DFT results

Q: What does r2SCAN meta-GGA give for a-(TiO<sub>2</sub>)<sub>0.857</sub>(Nb<sub>2</sub>O<sub>5</sub>)<sub>0.086</sub>(Al<sub>2</sub>O<sub>3</sub>)<sub>0.057</sub> (remark: a learned potential made the glass)?
A: The static k value is 27.2.

Q: What does r2SCAN meta-GGA give for a-Si<sub>0.62</sub>Mg<sub>0.38</sub>O<sub>0.57</sub>N<sub>0.7</sub> (remark: a learned potential made the glass)?
A: The static k value is 9.55.

Task: estimate the r2SCAN meta-GGA result for amorphous Sn8Se51S41 (remark: a learned potential made the glass).
Answer: static k value 7.89

Q: What does r2SCAN meta-GGA give for amorphous Si51Al49 oxynitride with 33% N (remark: a learned potential made the glass)?
A: The static k value is 8.30.